Simulation summary

Within r²SCAN, LiSnN [P6_3mc, no. 186] is found to have a ρ_calc of 5.112 g/cc, an average distance from each atom to its closest neighbor of 2.199 Å, a lattice parameter a of 3.245 Å, a c-axis lattice parameter of 9.949 Å and a mean distance between the lithium site and the 3 closest atoms of 2.199 Å.
Within PBE, In2VCS [P-6m2] is found to have a ρ_calc of 5.533 g/cc, an average distance from each atom to its closest neighbor of 2.452 Å, a lattice parameter a of 3.477 Å, a c-axis lattice parameter of 9.306 Å and a mean distance between the indium site and the 4 closest atoms of 2.755 Å.
NaAlHf2O6 [P4/mmm, no. 123] was studied in r²SCAN, where its ρ_calc equals 6.489 g/cc, its average distance from each atom to its closest neighbor equals 2.144 Å, its lattice parameter a equals 4.001 Å, its c-axis lattice parameter equals 8.038 Å and its mean distance between the sodium site and the 20 closest atoms equals 3.224 Å.
CeO2 [P4_2/mnm, no. 136] was studied in PBE, where its ρ_calc equals 5.946 g/cc, its average distance from each atom to its closest neighbor equals 2.269 Å, its lattice parameter a equals 5.148 Å, its c-axis lattice parameter equals 3.627 Å and its shortest Ce nearest-neighbor distance equals 2.269 Å. In experiments on CeO2 (cubic, Fm-3m), the density is 7.13 g/cm³ (polycrystal, 294 K).